First-principles data

* amorphous Al2O3 with 7.2 F per nm², F atom (bonded to B) of intact adsorbed BF3, coverage 0.90 per nm²: HSE06 ΔSCF on r2SCAN+rVV10 geometries (remark: its lab check passed, but had no case like this; one small patch, and a learned potential made the glass; the surface is metastable, as it has a lower form; a bond of the surface opens) BE(F 1s) relative to E$_{vac}$ of the surface prior to adsorption (single-line experimental calibration) 692.67 eV
* α-cristobalite SiO$_{2}$(101) slab terminated by 2.4 Me3SiO and 2.4 OH groups per nm² of surface, F atom (bonded to Si of the surface; accepting an H bond from O) of reacted SiF4 (split into CH3F3Si (with CH3 from the slab, with no bond to the surface) and F (on Si)), adsorbed at a surface density of 0.61 × 10¹⁴ per cm²: PBEsol ΔSCF on r2SCAN+rVV10 geometries (remark: its lab check passed, but had no case like this; one of several forms of this termination; other products may be lower) BE(F 1s) relative to E$_{vac}$ of the surface prior to adsorption (single-line experimental calibration) 691.56 eV